Calculated properties

We ran r2SCAN ΔSCF on r2SCAN+rVV10 geometries on a surface Cu atom (bonded to 9 Cu, and to W of the adsorbate; 0.2 Å below the adsorbate-free surface's top heavy atom) beside intact adsorbed WCl5 on bare Cu(111) (coverage 1.14 per nm²) (remark: its lab check passed, but had no case like this; may be in another magnetic state) and found that its E_B(Cu 2p3/2) (E_F = 0, calibrated to one experimental line) is 932.26 eV, its ΔE_B(Cu 2p3/2) relative to the substrate line is -0.55 eV, its initial-state component of the Cu 2p3/2 binding energy shift with respect to the substrate line is 0.39 eV and its final-state contribution to the Cu 2p3/2 core-level shift relative to the substrate peak is -0.94 eV.
When an N dangling bond (backed by two Si) with Se in place of the N near the interface of SiO2 on Si3N4 (4.4 Å into the amorphous Si3N4 from interface 1) is calculated with TASK (remark: one site in one model; one charge is only metastable; the glass itself may hold the carrier; the same calculation in HSE06 missed its lab check), the thermodynamic charge-state transition energy (+2/+1) measured from the valence band top of amorphous Si3N4 is -0.01 eV.
We ran PBEsol on r2SCAN geometries on Mo migration by the vacancy mechanism in TiAl3 (I4/mmm) (starting from Mo on Al's site and a vacancy of Al, whose lowest pair has Mo moved to Ti's site, rich limits set by the pure elements or spontaneous vacancies, ignoring other compounds) (remark: the same calculation in r2SCAN missed its lab check; a lower, disordered structure isn't counted; an upper bound; diffusion in real samples may be far faster) and found that its activation energy of diffusion with equilibrium vacancies, Ti-rich is 2.86 eV and its activation energy of diffusion with equilibrium vacancies, Al-rich is 3.40 eV.
When the reaction Ir(MeCp)(cod)* → Ir(cod)* + (MeCp)* on Ir(211) precovered with 5.5 H per nm² (1.82 nm² cell, cod: 1,5-cyclooctadiene) is calculated with rev-vdW-DF2, the Ir-C bond length in the transition state (breaking bond) is 2.35 Å, the rigid-slab imaginary frequency at the first-order saddle point, given as a positive number is 33 cm⁻¹, the net Bader charge of the adsorbate at the transition state is 0.17 e and the ZPVE correction to the forward barrier height is -0.01 eV.
We ran optB88-vdW//rev-vdW-DF2 on the reaction Rh(EtCp)(chd)* + O* → Rh(cyclo[CH2CHCHCHCHCH])(EtCp)* + OH* on Rh(111) precovered with 7.6 O per nm² (1.57 nm² cell, chd: 1,3-cyclohexadiene) (remark: the same calculation in rev-vdW-DF2 missed its lab check on clean surfaces' barriers; the layer rearranges into a lower form than its reference; includes a transfer of charge that depends on the cell, and is probably overstated; the layer has a lower arrangement that the search missed; the search may have missed a lower arrangement of the layer) and found that its activation energy relative to the separately adsorbed reactants is 0.68 eV.
We ran LAK on r2SCAN geometries on an In atom (bonded to 6 O at 2.10 to 2.26 Å) in amorphous InZnO_x (In/Zn = 2/1) (defect-free quenched configuration #5) (remark: such values missed their lab check, which had only other elements; a learned potential made the glass) and found that its ¹¹⁵In nuclear quadrupole coupling constant (C_Q) is -173 MHz.
We ran optB86b-vdW on r2SCAN geometries on Cd on C's site in TaC (Fm-3m) (remark: not checked against measurements) and found that its Cd impurity formation energy, referenced to bulk Cd and diamond is 7.27 eV.
When gaseous Mo(CO)5(SMe2) (name: pentacarbonyl(dimethyl sulfide)molybdenum) is calculated with binary-encounter-Bethe (BEB) theory on G0W0 levels//ωB97X-D3(BJ) (remark: not checked against measurements), the total ionization cross section at an incident electron energy of 50 eV is 29.3 Å², the total ionization cross section at an incident electron energy of 70 eV is 31.5 Å², the total ionization cross section at an incident electron energy of 100 eV is 31.1 Å², the total ionization cross section at an incident electron energy of 200 eV is 25.4 Å², the total ionization cross section at an incident electron energy of 500 eV is 15.3 Å² and the total ionization cross section at an incident electron energy of 1000 eV is 9.37 Å².
We ran LAK on r2SCAN geometries on an O atom (bonded to 1 In, 2 Ga and 1 Zn; 3.62 Å from the defect) at interstitial H (charge -1; as a hydroxyl; nearest metals Ga at 2.5 Å, Ga at 2.5 Å, Ga at 2.8 Å, In at 2.8 Å and In at 3.0 Å) in amorphous In-Ga-Zn oxide (In:Ga:Zn = 1:2:1) (remark: such values missed their lab check; a learned potential made the glass; it may ionize in a larger cell; metals trap two of the electrons, and in HSE06 such forms are almost never as stable as charge +1; includes a lasting rearrangement of the glass) and found that its ¹⁷O quadrupole coupling C_Q (eQV_zz/h) is 1.38 MHz.
We ran r2SCAN+rVV10 on a single N adatom on clean InAs(110) (remark: the adatom is metastable, as it's lower once it enters or rearranges the surface) and found that its nearest As neighbor distance at the minimum-energy binding site is 1.78 Å, its perpendicular height over the clean surface's highest atom, in the most favorable site is 0.54 Å, its Bader charge at the most stable site is -1.12 e and its abs(μ_spin) on the adatom (Hirshfeld, lowest site) is 0.59 Bohr magnetons.
We ran BEEF-vdW on rescaled rev-vdW-DF2 geometries on B in-diffusion at Al-terminated NiAl(100) (B coverage 1.5 atoms/nm², from the most stable surface site to the most stable subsurface site up to 2.15 Å deep) (remark: not checked against measurements; the saddle leads to a state with a displaced host atom) and found that its overall electronic energy barrier (w/o ZPVE) is 2.27 eV.
When an O atom (neighbours Ga at 1.86 Å (which has 4 O), Ga at 1.95 Å (4 O), Zn at 2.05 Å (4 O), In at 2.26 Å (6 O)) in amorphous oxide with a metal composition of In:Ga:Zn = 4:1:1 (quenched structure 7 without defects, reorganized into a lower-energy form, spectrum broadened by 1 eV, energy scale aligned using the measured ZnO peak) is calculated with LAK with a full core hole on r2SCAN geometries (remark: not checked against measurements; a learned potential made the glass), the peak absorption cross section at the oxygen K edge (1st peak out of 2) is 1.12 Mb and the maximum cross-section σ_max of O K-edge absorption peak 2 of 2 is 1.21 Mb.
We ran r2SCAN ΔSCF on r2SCAN+rVV10 geometries on a C atom (in CHO2; bonded to H and 2 O) of the adsorbed product of the step OH* + HCOOH → O2CH* + H2O on hydroxylated β-Ga2O3(010) (5.8 terminal OH/nm², 5.8 bridging OH/nm²) (surface concentration Γ = 0.73 nm⁻²) (remark: its lab check passed, but had no case like this; the product may have lower forms; less sure, as electrons probably drifted into a level that the hole pulls down) and found that its C 1s BE (vs. E_vac of the adsorbate-free surface, one-point calibration to experiment) is 293.88 eV.
When the gas-phase abstraction Co(acac)2 + Cl → Co(CH3C(O)CHC(CH2)O)(acac) + HCl (acac: acetylacetonate) is calculated with r2SCAN-D4//ωB97X-D3(BJ) (remark: the same calculation in ωB97M-V missed its lab check on transition metals' reaction enthalpies), the enthalpy change of the reaction at 298 K is -61.0 kJ/mol.
We ran finite-field PBEsol on those unreacted O-H bonds that were held in place (2 per cell) around the step O-H* + O-Hf(C5H5)(NMe2)2* → (O)2Hf(C5H5)(NMe2)* + HNMe2 (earlier: HfCp(NMe2)3 binds at O-H and loses NMe2 as HNMe2) on amorphous SiO2 with 4.1 OH per nm² (1.5 nm² cell) (remark: not checked against measurements; one small patch, and a learned potential made the glass; each bond is taken as a local mode) and found that its total IR intensity of their stretching modes before the reaction step (electric field normal to the surface) is 15 km/mol.
When an N vacancy (charge +1; 3.2 Å into the amorphous Si3N4 from the interface; nearest its centre are Si at 1.5 Å, Si at 1.6 Å and N at 2.3 Å) in a stack of Si3N4 on (001) silicon is calculated with PBEsol on HSE06 geometries (remark: atoms' shifts narrowly missed their lab check; one small model of the interface), the defect-induced chemical shift of the silicon 2p binding energy (initial state, one atom, lower-valued of 2 environments at 2.8 Å from the defect centre) is 0.42 eV, the defect-induced Si 2p BE shift without final-state effects (one atom 2.8 Å from the defect center, higher signed value of the 2 site types there) is 1.05 eV, the defect-induced N 1s XPS binding energy shift in the initial-state approximation, averaged over 2 atoms located 2.9 Å from the center of the defect is 0.36 eV, the defect-induced initial-state Si 2p core-level shift for one atom 2.9 Å from the defect center is 0.70 eV, the defect-induced initial-state N 1s core-level shift for one atom 3.0 Å from the defect center is 1.07 eV and the defect-induced chemical shift of the nitrogen 1s binding energy (initial state, one atom, lower-valued of 2 environments at 3.1 Å from the defect centre) is 0.39 eV.